Task: estimate the DFT (r2SCAN) result for NbGaSi(101) surface in No. 63.
Answer: surface energy 1.81 J m⁻²